Compound & Symmetry & Case & Method & Result \\
\hline
CrCoGe & Cmcm & - & r2SCAN & net magnetization 1.14 Bohr magnetons per atom \\
rhombohedral BiFeO$_{3}$ & - & $\mathrm{Pt_{Fe}}$, on 1 of 8 sublattice sites & r2SCAN+rVV10 & total spin magnetic moment of the cell 4 μ_B; maximum site-projected spin moment 3.874 μ_B \\